Computed values

HISS gives interstitial O in amorphous InGaZnO4 (at a site where it rests at charge 0 as a peroxide ion, with O bonded to In at 2.12 Å, In at 2.16 Å, and O bonded to In at 2.11 Å, Fermi level at the conduction band minimum, against ½O2) (remark: a learned potential made the glass; not checked against measurements, and a related check on crystals missed; a single hole may be bound too weakly; one site in one model) a defect formation energy, q = -1 of -0.36 eV.

HSE06 gives a near-interface hydrogen interstitial in SiO2/4H-SiC(1-100) (5.6 Å into the amorphous SiO2 from interface 2, bonded to 1 O at charge +1, bonded to 1 Si at charge -1, Fermi level at the VBM of 4H-SiC, against H2 molecules) (remark: one site in one model; not checked against measurements) a formation energy (q = +1) of -0.64 eV and a formation energy (q = -1) of 3.78 eV.

rev-vdW-DF2 gives CH2C(C)CH adsorbed on the (100) facet of RuAl with Al as the terminating layer (remark: this method missed its lab check) a ΔE_f [CH4(g)/H2(g) reference] of 5.83 eV.

optB88-vdW//rev-vdW-DF2 predicts that AlH adsorbed on Mo(110) (remark: the same calculation in rev-vdW-DF2 missed its lab check; some starts fell apart, so it may be short-lived) has an E_f relative to Al(s) and H2(g) of -0.90 eV.

RPBE//rev-vdW-DF2 predicts that BHN(C(CH3)(NCH3))(CH3)/Ir(111) (remark: the same calculation in rev-vdW-DF2 missed its lab check; some starts fell apart, so it may be short-lived) has a formation energy (gas-phase reference states: BH3, NH3, CH4, H2) of 3.41 eV.

HSE06 (relaxed in HSE06) gives an O-O dimer formed by self-trapped holes (peroxide, defect charge +2) in an amorphous oxide with cation ratio In:Ga:Zn = 1:1:4 (residing within a few Å of oxygen at the upper edge of the valence band, initially bound to zinc at 1.87, 1.94 and 1.96 Å, E_F at the bottom of the conduction band, relative to the film without defects) (remark: a learned potential made the glass; not checked against measurements, and a related check on crystals missed; one site in one model) a defect formation energy, q = +2 of 2.73 eV.

RPBE on r²SCAN geometries predicts that the Va_Co× defect in cobalt disilicide [Fm-3m] (element-rich limits at μ_i = μ_i(pure element) or where a vacancy formation energy reaches zero, other compounds neglected) (remark: not checked against measurements) has an energy of formation at Co-rich chemical potentials of 2.05 eV and an energy of formation at Si-rich chemical potentials of 0.81 eV.

rev-vdW-DF2 predicts that adsorbed CH2CH on the Ru/Si-terminated (110) surface of CsCl-type RuSi (remark: this method missed its lab check) has a ΔE_f [CH4(g)/H2(g) reference] of 1.90 eV.